Calculated properties

* orthorhombic Mo₃Nb₂Ta [Amm2]: HSE12s theoretical VBM–CBM gap 0.0 eV
* tetragonal TaNaN₂ [I4̄2d]: r2SCAN+D3(BJ)-ATM direction-averaged hole mass mh (harmonic mean) 1.511 mₑ
* tetragonal Rh₅ZrSc₄ [P4/mmm]: r2SCAN+D3(BJ) (remark: doubtful) DOS within ~0.2 eV of EF 0.450 states/eV per atom
* tetragonal AgRh₂Sc₃(110) surface [P4/mmm], film thickness 4.5 Å: DFT-r2SCAN electron work function 3.6 eV